Crystal & Symmetry & System & Functional & Result & experiment \\
\hline
SrMg$_{2}$H$_{6}$ & No. 123 & - & DD-r2SCANH & calculated lowest direct bandgap 5.016 eV & - \\
ordered In$_{0.5}$Al$_{0.5}$P & No. 156 & - & HSE06 & calculated lowest direct bandgap 2.464 eV & In0.5Al0.5P (alloy, F-43m): smallest direct gap = 2.61 eV (film, 6e+17 carriers per cm³, p-type cladding layer in laser structure, photoreflectance) \\
Mg2CdP2 & P3m1 & - & HSE06 & calculated lowest direct bandgap 1.652 eV & - \\
ScGaIn$_{2}$S$_{6}$ & No. 6 & on the lattice of ScGaBi2S6 & HSE06 & calculated lowest direct bandgap 2.611 eV & - \\
strontium oxide & No. 194 & - & GLLB-SC & calculated lowest direct bandgap 6.456 eV & SrO (phase not stated): smallest direct gap = 5.79 eV (2 K, at X) \\
HgZn$_{3}$Se$_{3}$Te & No. 25 & - & HISS & calculated lowest direct bandgap 1.688 eV; m$_{h}$* (harmonic average over directions) 0.264 m_0 & - \\
CdHg$_{2}$ZnS$_{4}$ & No. 8 & -1% uniaxial strain along [100] & HSE06 & calculated lowest direct bandgap 1.345 eV; energy relative to the unstrained structure 0.580 meV atom⁻¹; uniaxial stress (tension positive) -0.762 GPa & - \\
CaZn$_{3}$SeTe$_{3}$ & No. 160 & +0.8% biaxial strain in the (0001) plane & HSEsol & calculated lowest direct bandgap 2.067 eV & - \\
ScInSe$_{2}$ & No. 194 & +2% biaxial strain in the (0001) plane, other dimensions held & r2SCAN-L & calculated lowest direct bandgap 1.069 eV & - \\
KNaCa$_{2}$Cl$_{2}$Br$_{4}$ & No. 38 & - & MGGAC & calculated lowest direct bandgap 5.925 eV & - \\
cubic ruthenium ditelluride & - & at 2 GPa & HSE06 & calculated lowest direct bandgap 1.003 eV & - \\
Al4P2AsSb & Pmm2 & at 0.5 GPa & rSCAN & calculated lowest direct bandgap 1.009 eV & - \\
Cu$_{2}$CdSiSeTe$_{3}$ & No. 8 & - & HISS & calculated lowest direct bandgap 1.703 eV & - \\
Ga$_{2}$AlB$_{3}$N$_{2}$P$_{4}$ & No. 8 & +1.5% biaxial strain in the (001) plane, other dimensions held & GLLB-SC & calculated lowest direct bandgap 0.465 eV & - \\
CdHg$_{2}$BeS$_{4}$ & No. 8 & - & PBEsol & calculated lowest direct bandgap 0.582 eV & - \\
B$_{4}$N$_{2}$PAs & No. 160 & +2.4% uniaxial strain along [11-20] & HSE06 & calculated lowest direct bandgap 1.313 eV; energy relative to the unstrained structure 5.276 meV atom⁻¹; uniaxial stress (tension positive) 7.627 GPa & - \\